{"formula": "interstitial C near the nitrided SiO2/4H-SiC(11-20) interface", "case": "site 0.1 Å deep on the a-SiO2 side of interface 2, coordination 1 H + 1 N + 1 Si for q = +2, 1 O + 2 Si for q = -2", "xc": "r2SCAN meta-GGA", "remark": "one site in one model; one charge is only metastable; includes a wider rearrangement of the stack; its rebonding leaves an atom further out short of a bond; not converged with the cell's size; the same calculation in HSE06 missed its lab check", "transition level above valence band of 4H-SiC (-1/-2) [eV]": 2.78}